Cu₁₅BeB₁₆PSe₃₁ (P1) by r²SCANh -> decomposition energy (negative if stable) 33 meV atom⁻¹